Calculated properties

At the r2SCAN level, a (001)-oriented Mn3Co4Al surface in I4/mmm, no. 139 shows a surface energy per unit area of 2.22 J/m2.
According to DD-r²SCANH with spin-orbit coupling, monoclinic LaTaO4 in P21/c, no. 14 has a calculated bandgap energy of 5.82 eV.